Compound, Space group, Case, Method, Remark, Result
amorphous indium gallium zinc oxide with an atomic ratio of In:Ga:Zn = 2:3:1, -, "In atom (with a share of the trapped electrons; neighbours O at 2.31, 2.39, 2.41 and 2.45 Å; nearest metal Ga at 3.32 Å; 2.78 Å from the defect) at interstitial H (charge -1; as a hydroxyl; nearest metals Zn at 2.4 Å, Ga at 2.6 Å, In at 2.7 Å, In at 2.8 Å and Ga at 3.0 Å)", HSE06 ΔSCF on r²SCAN geometries, "not checked against measurements; a learned potential made the glass; it may ionize in a larger cell; metals trap two of the electrons, and in HSE06 such forms are almost never as stable as charge +1; without the cell's charged background, about 0.2 eV higher per unit of positive charge", core-level In 3d binding-energy shift (relative to its element's mean in the defect-free film) -1.17 eV
single Zr adatom at a B-type step on Zr(0001), -, -, DFT (PBEsol), the same calculation in r2SCAN+rVV10 missed its lab check on barriers, "hopping barrier on the upper terrace 0.014 eV; hopping barrier along the step's foot 0.291 eV; barrier for descending the step by a hop, from its upper edge 1.268 eV; Ehrlich-Schwoebel barrier by a hop (descent saddle less terrace saddle) 1.141 eV; barrier for descending the step by exchange, from its upper edge 0.187 eV; Ehrlich-Schwoebel barrier by exchange (descent saddle less terrace saddle) 0.061 eV"
2H-stacked WSe2 (P63/mmc) in which manganese substitutes for 4.17% of the tungsten atoms (impurity density 6.7×10²⁰ cm⁻³), -, "layered bulk, q = 0 dopants in a periodic supercell, cell fixed at the host r2SCAN+rVV10 lattice, dopant site mm2, spin-orbit coupling not included", TASK on r²SCAN+rVV10 geometries, "not checked against measurements; another form is close in energy, and other methods may prefer it; the valence band edge is ill-defined", calculated mean energy of the lowest majority-spin impurity band in the gap (above the valence band edge) 0.26 eV; calculated bottom of the lowest majority-spin impurity band in the gap (above the valence band edge) 0.19 eV; calculated top of the lowest majority-spin impurity band in the gap (above the valence band edge) 0.29 eV; filling of the lowest majority-spin impurity band in the gap 100 %; share on Mn of the lowest majority-spin impurity band in the gap 9 %; share on Mn's neighbors of the lowest majority-spin impurity band in the gap 14 %
6-layer WSe2 in AbA BcB CaC BcB CaC BcB stacking, -, "stacking sequence read from the bottom up, capital letters denote anions", r²SCAN+rVV10, not checked against measurements, mean electrostatic potential at layer 5's atoms minus layer 4's (from the bottom) -47.1 mV; electron transfer upward from layer 4 to layer 5 1.49 ×10¹² cm⁻²; mean electrostatic potential at layer 6's atoms minus layer 5's (from the bottom) 38.9 mV; electron transfer upward from layer 5 to layer 6 -1.37 ×10¹² cm⁻²
single S adatom on uncoated ZrN(100), -, -, r²SCAN+rVV10, not checked against measurements; the program warned about an electronic state, adsorption energy from the free atom (negative if bound) -5.148 eV
Pt solute atom at the [1-10]-axis Σ11 symmetric tilt CSL boundary on the (113) plane of fcc Cu, -, Γ = 1/0.85 atoms/nm², r2SCAN meta-GGA, not checked against measurements, free-surface segregation energy from a substitutional site in bulk Cu (negative if bound) (solute left where the cleavage finds it) 0.16 eV
polar o-HfO2 co-doped on the cation sublattice with Sc (3.12%) and P (3.12%), -, "no applied stress, one SQS realization with cell contents Hf30ScPO64", r²SCAN+rVV10, -, mean static permittivity (at fixed strain) 21.3; static permittivity along the long axis a (at fixed strain) 18.7; static permittivity along b (at fixed strain) 22.4; static permittivity along the polar axis c (at fixed strain) 22.8
ZB InP, -, "Ga-on-P substitution, spin-1/2 center with charge -1 and roughly C1 symmetry", HSE06 hybrid DFT, -, net spin on all the Ga atoms 0.30 electrons; net spin on all the In atoms 0.34 electrons; net spin on all the P atoms 0.36 electrons
surface step SiH4* + Br* → SiH3* + HBr* on the Si-terminated (112) surface of tetragonal MoSi2 with 6.5 pre-adsorbed Br per nm², -, supercell area of 1.24 nm², harmonic transition-state theory on RPBE//rev-vdW-DF2, "the surface itself rearranges; the layer has a lower arrangement that the search missed; the layer rearranges into a higher form than its reference, and a lower one may exist", "log10 of the forward rate constant in s⁻¹ (200 °C, per site at unit coverages) -13.7; log10 of the forward rate constant in s⁻¹ (300 °C, per site at unit coverages) -9.1; log10 of the forward rate constant in s⁻¹ (400 °C, per site at unit coverages) -5.9"
diamond-cubic Ge, "Fd-3m, No. 227", "Sb–vacancy pair (E center), at the measured lattice, charge 0, spin 1/2, about Cs symmetry, nucleus: Sb with 3 Ge at 2.64 to 2.66 Å, part of the defect, 3.56 Å from the atom with the most spin", r²SCAN on HSE06 geometries, -, quadrupole coupling eQVzz/h of ¹²¹Sb 198 MHz; net spin on the atom (in its Voronoi cell) 0.015 electrons
dissociation of adsorbed SiH3OCH3 to adsorbed CH3O and SiH3 on Si-terminated HfSi(210) (lattice constants b < c < a), -, -, harmonic transition-state theory on rev-vdW-DF2, this method missed its lab check on barriers, "log10 of the forward rate constant in s⁻¹ (200 °C) 10.3; log10 of the forward rate constant in s⁻¹ (300 °C) 10.7; log10 of the forward rate constant in s⁻¹ (400 °C) 11.0; log10 of the backward rate constant in s⁻¹ (300 °C, per site at unit coverages) 8.1; log10 of the reaction probability per collision from the gas (300 °C) 0.0"
diamond cubic Si, "Fd-3m, No. 227", "pair made of an interstitial vanadium atom and Au on a lattice site, charge +1, spin 1/2, about C2v symmetry, nucleus: V with 9 Si at 2.43 to 2.77 Å and 1 Au at 2.75 Å, part of the defect and with the most spin", r²SCAN on HSE06 geometries, "transition-metal guests' couplings missed their lab check; the ground state is unsure; may be spin-contaminated; the orbital term is left out, and may be large", isotropic ⁵¹V hyperfine coupling a -21.9 MHz; axial ⁵¹V hyperfine coupling b (A∥ = a + 2b) 20.2 MHz
the reaction CH2CHCCH* → CH2CHCC* + H* on Si/Ti-terminated Ti5Si3(0001), -, -, rev-vdW-DF2, not checked against measurements; the program warned about an electronic state, reaction energy (each species adsorbed separately) -0.42 eV
the reaction CCCH2CC(O)O* → CCH2CC(O)O* + C* on Ir(100), -, -, RPBE//rev-vdW-DF2, -, activation barrier from the adsorbed reactant 0.84 eV
In-Zn-O in the amorphous phase (In:Zn at. ratio 1:1), -, "O atom (bonded to 1 In and 2 Zn at 1.89 to 2.11 Å), no defects, quench #7", LAK on r²SCAN geometries, such values missed their lab check; a learned potential made the glass, quadrupole coupling C_Q of ¹⁷O -4.23 MHz
In-Ga-O in the amorphous phase (In:Ga at. ratio 1:5), -, "Ga atom (bonded to 5 O at 1.82 to 2.26 Å), no defects, quench #7", LAK on r²SCAN geometries, such values missed their lab check; a learned potential made the glass, quadrupole coupling C_Q of ⁷¹Ga 29.1 MHz
monoclinic ZrO2, P21/c, "Hf on Zr's site next to Ti on Zr's site, charge -1, spin 1/2, about C1 symmetry, nucleus: O with 1 Hf at 2.12 Å, 1 Ti at 2.18 Å and 2 Zr at 2.23 Å, 2.18 Å from the atom with the most spin", PBEsol on HSE06 geometries, -, isotropic ¹⁷O hyperfine coupling a 2.04 MHz; axial ¹⁷O hyperfine coupling b (A∥ = a + 2b) -2.42 MHz; quadrupole coupling eQVzz/h of ¹⁷O 0.72 MHz; net spin on the atom (in its Voronoi cell) 0.018 electrons
(101) face of alpha-cristobalite SiO2 with 2.4 O-bound trimethylsilyl groups and 2.4 OH groups per square nanometre, -, "C atom (in a molecule with no bond to the surface; bonded to H, 2 C and Hf; one of 8 alike) of intact adsorbed Hf(MeCp)2Me(OMe), adsorption density 0.61 nm⁻²", r²SCAN ΔSCF on r²SCAN+rVV10 geometries, not checked against measurements; one of several forms of this termination, "core-level C 1s binding-energy shift (relative to C bonded to H, 2 C and Hf in gaseous Hf(MeCp)2Me(OMe), a mean over 8 such atoms) -0.81 eV; initial-state part of the C 1s shift (relative to C bonded to H, 2 C and Hf in gaseous Hf(MeCp)2Me(OMe), a mean over 8 such atoms) -0.25 eV; final-state (screening) part of the C 1s shift (relative to C bonded to H, 2 C and Hf in gaseous Hf(MeCp)2Me(OMe), a mean over 8 such atoms) -0.56 eV"
SiGe (F-43m) with V on 1.56% of the Ge sites (3.7×10²⁰ cm⁻³), -, "ordered alloy, periodic array of neutral dopants, at the undoped r2SCAN lattice, no spin-orbit coupling", LAK on r²SCAN geometries, the same calculation in HSE06 missed its lab check, optical effective mass of the holes 0.403 m_e; unscreened plasma energy 1.12 eV
SiH3CH3* on Co/Si-terminated CoSi(100) with 1.9 EtCp/nm², -, supercell area of 1.56 nm², r²SCAN+rVV10//rev-vdW-DF2, the same calculation in rev-vdW-DF2 missed its lab check on clean surfaces; it may split as it lands; the slab's lower magnetic state isn't used; the clean surface's cell may differ in width, change in adsorption energy from the clean surface (positive if weaker) 0.13 eV
cubic Y2O3, Ia-3, "Al on Y's site, on the Y site with 6 O neighbours at a mean 2.28 Å, net spin 0 μB at charge 0 and 1 μB at charge -1", HSE06 hybrid DFT, from an extrapolated curve; such values missed their lab check, "relaxation energy (charge -1, from the geometry of charge 0) 1.02 eV; Huang Rhys factor (charge -1, from the geometry of charge 0) 26"
aqueous oxidation of the Ge-Ge bond of Ge(OGeH3)2(GeH3)-GeH3 (a cluster model of germanium under its native oxide) by peracetic acid, -, "3 extra explicit H2O, [etchant] = 1 M, multistep oxidation pathway", B3LYP-D4/C-PCM, this method missed its lab check; ωB97M-V's barriers for Ge and SiGe are far above those from measured etch rates, Gibbs energy rise at 25 °C (between the two points that set ωB97M-V's barrier) 72.1 kJ/mol
pristine (001) facet of m-HfO2, -, "Cl atom (bonded to B) of intact adsorbed BCl3, adsorption density 0.95 nm⁻²", HSE06 ΔSCF on r²SCAN+rVV10 geometries, "its lab check passed, but had no case like this; the surface is metastable, as it has a lower form; at best metastable, as a reacted form is lower; a bond of the surface opens", "core-level Cl 2p3/2 binding energy (from the vacuum level of the adsorbate-free surface, calibrated to one measured line) 204.96 eV"
In-Zn-O in the amorphous phase (In:Zn at. ratio 1:2), -, "O atom (bonded to 3 In and 1 Zn at 2.05 to 2.18 Å), no defects, quench #5", r²SCAN with semicore states, such values missed their lab check; a learned potential made the glass, quadrupole coupling C_Q of ¹⁷O 2.70 MHz